Computed values

amorphous indium-gallium oxide (1:5 In:Ga), O atom (bonded to 3 Ga; 2.76 Å from the defect) at an O vacancy with two H 4.2 and 7.2 Å away (charge +2; as one H on metal and a hydroxyl; the missing O was bonded to 3 Ga; the metals nearest to the vacant site are Ga at 1.9 Å, Ga at 2.2 Å, Ga at 2.3 Å, Ga at 3.0 Å and Ga at 3.0 Å) / LAK on r²SCAN geometries (remark: such values missed their lab check; a learned potential made the glass) / oxygen-17 quadrupolar coupling C_Q: 5.42 MHz
a-InGaZnO (In:Ga:Zn = 2:3:1), H atom (neighbours In at 1.83 Å (which has 5 O), In at 2.10 Å (5 O); nearest O at 2.49 and 2.59 Å) at an O vacancy holding two H (charge 0; as two H on metals; the missing O was bonded to 1 In and 2 Ga; nearest metals Ga at 1.8 Å, In at 2.2 Å, Ga at 2.4 Å, Ga at 3.4 Å and Ga at 3.8 Å) / LAK on r²SCAN geometries (remark: such values missed their lab check, which had only other elements; a learned potential made the glass) / NQCC C_Q for ²H: 0.039 MHz / electric field gradient asymmetry parameter: 0.65